HISS predicts that Ni on Hf's site in monoclinic HfO2 (P21/c) (net spin 2 μB at charge 0 and 1 μB at charge -1) (remark: the spin is unsure) has a mass-weighted atomic displacement between the relaxed 0 and -1 charge states of 3.59 amu^½ Å and a largest single-atom relaxation between charge states 0 and -1 of 0.18 Å.